DFT results

Within r²SCAN+rVV10, HfGeSe (#139) is found to have an energy of formation of -1.00 eV per atom.
Within r2SCAN, Ta<sub>4</sub>Nb<sub>3</sub>C<sub>6</sub> (#146) is found to have an energy of formation of -0.70 eV per atom.
MgIn4ON4 (Imm2) was studied in r²SCAN+rVV10, where its energy of formation equals -0.64 eV per atom.
Within r2SCAN, CuW2O6 (R32) is found to have an energy of formation of -1.94 eV per atom.
Within r2SCAN, Hf<sub>14</sub>Os<sub>20</sub>CuGa<sub>11</sub> (#82) (spin-paired calculation) is found to have an energy of formation of -0.49 eV per atom.
Within r2SCAN, Nb<sub>2</sub>WO<sub>8</sub> (#31) is found to have an energy of formation of -2.68 eV per atom.
Bi<sub>2</sub>Mg<sub>16</sub>Cd<sub>7</sub>Te<sub>23</sub> (#1) was studied in HSEsol, where its energy of formation equals -0.78 eV per atom.
Mn<sub>2</sub>AsTe (#122) was studied in r2SCAN, where its energy of formation equals -0.33 eV per atom.
Within r²SCANh, sulvanite-type Cu<sub>3</sub>VSe<sub>4</sub> is found to have an energy of formation of -0.62 eV per atom.
ScTiN<sub>2</sub> (#166) was studied in r2SCAN, where its energy of formation equals -2.06 eV per atom.
Sr<sub>7</sub>Sb<sub>2</sub>O<sub>12</sub> (#155) was studied in r2SCAN, where its energy of formation equals -2.68 eV per atom.
Y<sub>3</sub>Ni<sub>8</sub>Ge<sub>8</sub> (#139) was studied in r2SCAN, where its energy of formation equals -0.57 eV per atom.
olivine-type Mg<sub>2</sub>SiS<sub>4</sub> (#62) was studied in r²SCAN+rVV10, where its energy of formation equals -1.34 eV per atom.
Na<sub>8</sub>Sn<sub>4</sub>O<sub>11</sub> (#1) was studied in r2SCAN, where its energy of formation equals -1.80 eV per atom.
Zr<sub>2</sub>N<sub>2</sub>Po (#62) was studied in r²SCAN+rVV10, where its energy of formation equals -1.58 eV per atom.
Mg<sub>3</sub>Hf<sub>5</sub>O<sub>13</sub> (#148) was studied in r2SCAN, where its energy of formation equals -3.46 eV per atom.
Within r2SCAN, SnMo<sub>2</sub>F<sub>8</sub> (#2) is found to have an energy of formation of -2.53 eV per atom.
Within r²SCAN+U, NaLaCo<sub>2</sub>O<sub>5</sub> (#11) is found to have an energy of formation of -2.07 eV per atom.
ordered Mg<sub>0.125</sub>Zn<sub>0.875</sub>O (#156) was studied in r2SCAN, where its energy of formation equals -1.79 eV per atom.
Within r2SCAN, ordered Fe<sub>5</sub>Ga<sub>0.5</sub>Al<sub>2.5</sub> (#97) is found to have an energy of formation of -0.09 eV per atom.
Ba<sub>2</sub>Nb<sub>2</sub>O<sub>7</sub> (#36) was studied in r²SCAN+rVV10, where its energy of formation equals -3.24 eV per atom.
YPaO<sub>4</sub> (#141) was studied in r2SCAN, where its energy of formation equals -4.03 eV per atom.
Within r²SCAN+rVV10, ordered CdTe<sub>0.5</sub>Se<sub>0.25</sub>S<sub>0.25</sub> (#121) is found to have an energy of formation of -0.61 eV per atom.
ErY<sub>2</sub>CuO<sub>6</sub> (#2) was studied in r2SCAN, where its energy of formation equals -3.09 eV per atom.